{"compound": "Cd2HgS3", "space_group": "Cmc21", "method": "r2SCAN meta-GGA", "E_f [eV atom⁻¹]": -0.59}
{"compound": "Co2GaY2", "space_group": "Cmmm, No. 65", "system": "(100) surface, 3.7 Å thin film", "method": "MACE-MPA-0 (machine-learned potential)", "surface energy σ [J m-2]": 1.22}
{"compound": "In3Ga4AlAs8", "space_group": "Amm2", "method": "GW (G₀W₀@HSE06)", "calculated largest energy gap near the Fermi level [eV]": 1.178, "calculated HOMO-LUMO energy gap ΔE_HL [eV]": 1.178}
{"compound": "Pt2SSe3", "system": "S_Pt[0] center (next to 1 S and 5 Se) in a sheet, supercell of 24 atoms", "method": "TM", "remark": "doubtful", "ionization potential (IP) [eV]": 5.36}
{"compound": "AsMn2V", "space_group": "Fm-3m, No. 225", "system": "(110) surface, 4.0 Å thin film", "method": "DFT (PBEsol)", "remark": "doubtful", "nearest-neighbor distance averaged over all atoms [Å]": 2.346, "height difference between the highest and lowest nuclei in the film [Å]": 2.438, "shortest interatomic distance [Å]": 2.311}
{"compound": "AuAg", "space_group": "P-3m1", "system": "(0001) surface, 9.5 Å film", "method": "LDA (VWN)", "remark": "doubtful: it includes the strain energy of another functional's geometry", "surface energy σ [J m-2]": 1.03}
{"compound": "Bi5Se8", "space_group": "F-43m", "system": "(001) surface, 6.0 Å film", "method": "DFT (PBEsol)", "electronic density of states near the Fermi level (within about 0.2 eV) [states/eV per atom]": 0.420}
{"compound": "Cu5GePt2", "space_group": "Pbam, No. 55", "system": "(100) surface, 13.1 Å thin film", "method": "r2SCAN+rVV10+SOC", "work function [eV]": 4.72}
{"compound": "BCo2SiZr", "space_group": "I4mm, No. 107", "method": "GAM", "electronic density of states near the Fermi level (within about 0.4 eV) [states/eV per atom]": 0.574}
{"compound": "KScSeTe", "space_group": "R3m, No. 160", "system": "(11-20) surface, 8.2 Å thin film", "method": "HSE03", "calculated lowest direct bandgap [eV]": 2.194}
{"compound": "MgPbSe2", "space_group": "R3m", "system": "Bi substituting for Mg, 1 in 7", "method": "DFT (PBEsol)", "calculated largest energy gap near the Fermi level [eV]": 0.552, "calculated HOMO-LUMO energy gap ΔE_HL [eV]": 0.000}
{"compound": "Co6FeGe", "space_group": "P-6m2, No. 187", "system": "H_i[0] center, supercell of 24 atoms", "method": "PBEsol+DMFT", "maximum PM-phase persistent d-shell moment [Bohr magnetons]": 1.810, "largest instantaneous d-shell magnetic moment [Bohr magnetons]": 2.411}
{"compound": "C3N6Y2", "space_group": "C2/m, No. 12", "system": "Ga_C center (site 1 of 2), 1/9 substitution", "method": "DFT (PBEsol)", "total spin moment per cell [Bohr magnetons]": 1, "largest local magnetic moment (spin contribution) [Bohr magnetons]": 0.238}
{"compound": "lithium niobite (LiNbO2)", "system": "Si_O center, 1/16 substitution", "method": "HSE06 hybrid DFT", "calculated largest energy gap near the Fermi level [eV]": 1.506, "calculated HOMO-LUMO energy gap ΔE_HL [eV]": 0.475}
{"compound": "Ba3Sn2Zn2", "space_group": "C2/m, No. 12", "system": "Y_Ba center (8-fold site), 1/12 substitution", "method": "r2SCAN+SOC", "remark": "doubtful: it includes the strain energy of another functional's geometry", "energy of substitution [eV]": 0.22}
{"compound": "Br4HK5", "space_group": "I4/mmm, No. 139", "method": "DFT (PBEsol)", "remark": "without LO-TO splitting", "highest phonon wavenumber at q = 0 (without LO–TO splitting) [cm⁻¹]": 562}
{"compound": "HfScSn", "space_group": "P4/nmm, No. 129", "system": "(100) surface, 12.5 Å thin film", "method": "r2SCAN meta-GGA", "work function [eV]": 3.80}
{"compound": "Ag5BiPd6", "space_group": "Cmmm, No. 65", "system": "(010) surface, 18.7 Å thin film", "method": "DFT (PBEsol)", "calculated energy gap [eV]": 0.00}
{"compound": "BrCa3ClIP", "space_group": "Pmmm, No. 47", "method": "PBEsol+D3(BJ)", "bulk elastic modulus [GPa]": 42}
{"compound": "LaNi4Sc", "space_group": "F-43m, No. 216", "system": "Sc_La[0] center, supercell of 24 atoms", "method": "mBEEF", "electronic density of states near the Fermi level (within about 0.4 eV) [states/eV per atom]": 0.694}
{"compound": "Al2O5Si", "space_group": "Pnnm, No. 58", "system": "Ge_Si center, 1/4 substitution", "method": "r2SCAN meta-GGA", "energy of substitution [eV]": 3.76}
{"compound": "CaNiSb2", "space_group": "P4/nmm, No. 129", "system": "(100) surface, 8.6 Å thin film", "method": "HSE06 hybrid DFT", "calculated energy gap [eV]": 0.00}
{"compound": "Br12GeHf2Sn", "space_group": "C2/m, No. 12", "method": "sX-LDA", "remark": "doubtful: it includes the strain energy of another functional's geometry", "formation energy referenced to the C2/m phases of SnHfBr6 and GeHfBr6 [meV/atom]": 1.077}
{"compound": "La3Pt2Pd2Ge4", "space_group": "Immm", "system": "neutral La vacancy (14-fold site), 33-atom cell, from the pure elements", "method": "DFT (PBEsol)", "defect formation enthalpy ΔH_f [eV]": 4.32}